crystal, symmetry, theory, remark, bulk modulus [GPa]
AgGaHg2S4, I-42m, HISS+SOC, -, 68
AcCuSeO6, P312, SevenNet-l3i5+D3(BJ) (machine-learned potential), -, 139
Ga2MgS3Se, P1, SevenNet-l3i5 (machine-learned potential), -, 36
BaO6Os2, P-31m, r²SCAN, -, 99
LaO2Y, R-3m, r²SCAN, -, 99
BaMgSeTe, Pm, SevenNet-l3i5 (machine-learned potential), -, 36
CaO8Sb2Sn, Cmmm, GGA-PBEsol, doubtful: it relaxed to a cell whose proportions differ from the given one's by over 8%, 161
K2Ga2S2TeSe, Pm, GGA-PBEsol, -, 8